Simulation summary

Q: What does r2SCAN+D3(BJ) give for PtTe2 (space group P-3m1) (+3% uniaxial strain along [0001], other dimensions held)?
A: The lowest zone-center optical phonon frequency (negative if imaginary) is 108.0 1/cm.

Task: estimate the GGA-PBEsol result for GaAl2As3 (space group P3m1, #156).
Answer: lowest zone-center optical phonon frequency (negative if imaginary) 60.31 1/cm